DFT results

| Crystal | Space group | Theory | Remark | Result |
|---|---|---|---|---|
| Cs2Pu3O8(TeO3)2 | P-1 | r2SCAN+U | - | occupation n_5s per Te atom 1.3; occupied Te 5s band centre relative to the VBM -8.33 eV; occupation n_5p per Te atom 1.9; occupied Te 5p band centre relative to the VBM -4.17 eV; occupation n_2p per O atom 4.6; occupied O 2p band centre relative to the VBM -2.72 eV |
| Y$_4$GePS$_2$ | P2/m | r2SCAN meta-GGA | - | 11 component of the elastic stiffness tensor in Voigt notation 154 GPa; 12 component of the elastic stiffness tensor in Voigt notation 42.2 GPa; 13 component of the elastic stiffness tensor in Voigt notation 52.1 GPa; 22 component of the elastic stiffness tensor in Voigt notation 159 GPa; 23 component of the elastic stiffness tensor in Voigt notation 54.9 GPa; 33 component of the elastic stiffness tensor in Voigt notation 147 GPa |
| BaRh$_2$Sn$_2$ | P4/nmm | r2SCAN meta-GGA | - | minimum Rh–Sn interatomic distance 2.66 Å; minimum Ba–Rh interatomic distance 3.54 Å |
| BiInF$_6$ | R$\bar{3}$ | r2SCAN meta-GGA | - | 11 component of the elastic stiffness tensor in Voigt notation 22.7 GPa; 12 component of the elastic stiffness tensor in Voigt notation -6.9 GPa; 13 component of the elastic stiffness tensor in Voigt notation 14.4 GPa; 33 component of the elastic stiffness tensor in Voigt notation 47.6 GPa; 44 component of the elastic stiffness tensor in Voigt notation 28.7 GPa; 14 component of the elastic stiffness tensor in Voigt notation -13.1 GPa |
| Tm$_6$PuO$_{12}$ | R$\bar{3}$ | r2SCAN meta-GGA | 4f levels left out | calculated lowest direct bandgap 0.99 eV; calculated band gap with SOC 0.94 eV |
| Ba$_4$CrTa$_3$O$_{12}$ | Im$\bar{3}$m | r2SCAN+U | - | unscreened Drude plasma energy 2.59 eV; lowest plasmon excitation energy 1.53 eV; photon-energy span of the clear window above the plasmon 2.03 eV; solar absorptance of an opaque sample 73 %; VLT (10 nm film) 96 %; mean imaginary part of the interband dielectric function from 800 to 2500 nm 5.3 |
| Y$_3$MnGa$_3$Ge$_2$ | P$\bar{6}$2m | r2SCAN meta-GGA | - | net magnetization 0.0 μ_B/atom |
| CaNi4Bi12 | Im-3 | r2SCAN+rVV10 | - | absorption cross section per unit volume of a small sphere in water from 400 to 700 nm 12 μm²/μm³; absorption cross section per unit volume of a small sphere in water from 700 to 1350 nm 3.5 μm²/μm³ |
| K3EuGe2O7 | P63/mmc | r2SCAN meta-GGA | - | n-type DOS effective mass 3.1 m_0; conduction-band effective DOS at 300 K 1.4e+20 per cm³; energy separation to the next conduction band of the same spin 0.00 eV; spin splitting between the conduction band edges 2.69 eV; effective mass of a hole (m*$_h$) 19 m_0; density-of-states mass m$_d$* for holes 16 m_0 |
| La3PtCu | C2/m | r2SCAN meta-GGA | - | Cu–Cu nearest-neighbor distance 2.50 Å; minimum La–Pt interatomic distance 2.91 Å; minimum La–Cu interatomic distance 2.95 Å |
| BaCaAg$_2$ | P4/mmm | r2SCAN meta-GGA | - | formation energy from the elements -0.3 eV/atom |
| CaSn$_5$ | Cmmm | r2SCAN meta-GGA | - | bandwidth of hyperbolic dispersion 0.00 eV; mean imaginary part of the interband dielectric function from 800 to 2500 nm 74 |
| KErW$_2$O$_8$ | C2/c | r2SCAN meta-GGA | - | conduction-band effective mass 3.90 m_0 |
| MnP$_2$O$_7$ | P6$_3$/m | HSE06 hybrid DFT | - | max abs(m) in Mn atomic spheres 2.60 μB |
| Sr2BiGaTe5 | Cmc21 | r2SCAN+rVV10 | - | average atomic basin volume of strontium from Bader analysis 20.8 Å3; average atomic basin volume of bismuth from Bader analysis 26.0 Å3; average atomic basin volume of gallium from Bader analysis 17.8 Å3; average atomic basin volume of tellurium from Bader analysis 43.1 Å3 |
| TlC$_6$OF$_5$ | P$\bar{1}$ | r2SCAN+rVV10 | - | splitting of the top two valence bands 0.06 eV |